gaseous Bi(NH2)3⁻, doublet, anion of: triamidobismuth; ωB97X-D3(BJ) (remark: the ion is at best metastable); shortest Bi-N distance (center to ligand): 2.185 Å; longest Bi-N distance (center to ligand): 2.323 Å; smallest N-Bi-N angle: 79 degrees; largest N-Bi-N angle: 143 degrees